Computed values

cubic ZrAgZn2 in Fm-3m; mBEEF; density of states within about 0.2 eV of the Fermi level 0.439 states/eV per atom; mean Fermi velocity 5.280 10⁵ m/s
rhombohedral ZrTe2 in R-3m, uniaxial [11-20] strain of +2.4%; r2SCAN+D3(BJ); density of states within about 0.2 eV of the Fermi level 0.184 states/eV per atom; mean Fermi velocity 4.073 10⁵ m/s; energy relative to the unstrained cell 3.876 meV/atom; uniaxial stress, positive in tension 1.588 GPa
Fe3InSn2 in P6/mmm; WC (remark: not the ground state); density of states within about 0.2 eV of the Fermi level 0.586 states/eV per atom; spin polarisation near the Fermi level -26.85 %; largest spin moment on one atom 2.073 μB
tetragonal Ta2Nb5 in I4/mmm; GGA-PBEsol; density of states within about 0.2 eV of the Fermi level 1.424 states/eV per atom
tetragonal TaCuSi2 in P4/nmm; DFT-LDA; density of states within about 0.2 eV of the Fermi level 0.195 states/eV per atom
VPd2Cu in P4/mmm; LDA+SOC; density of states within about 0.2 eV of the Fermi level 0.840 states/eV per atom; mean Fermi velocity 3.569 10⁵ m/s
rhombohedral Sr2Au3Ge in R-3m, -0.75% biaxial strain parallel to (0001); HISS; density of states within about 0.2 eV of the Fermi level 0.400 states/eV per atom; energy relative to the unstrained cell 0.588 meV/atom; mean in-plane stress, positive in tension -0.492 GPa
rhombohedral PdPtH6 in R-3, +0.8% biaxial strain parallel to (10-10); r2SCAN+SOC; density of states within about 0.2 eV of the Fermi level 0.128 states/eV per atom; energy relative to the unstrained cell 0.239 meV/atom; mean in-plane stress, positive in tension 0.615 GPa
rhombohedral Hf2ZnN in R-3m, +2.4% biaxial strain parallel to (0001), zero out-of-plane strain; r2SCAN meta-GGA; density of states within about 0.2 eV of the Fermi level 0.342 states/eV per atom; energy relative to the unstrained cell 19.62 meV/atom; mean in-plane stress, positive in tension 8.131 GPa
monoclinic Pt2CoNi in C2/m; MS0; density of states within about 0.2 eV of the Fermi level 0.371 states/eV per atom; mean Fermi velocity 6.631 10⁵ m/s; spin polarisation near the Fermi level 0.00 %; largest spin moment on one atom 2.091 μB
monoclinic PbO2 in C2/m; r2SCAN-L; density of states within about 0.2 eV of the Fermi level 0.139 states/eV per atom
L12 Pt3In; optB86b-vdW; density of states within about 0.2 eV of the Fermi level 0.769 states/eV per atom; mean Fermi velocity 3.917 10⁵ m/s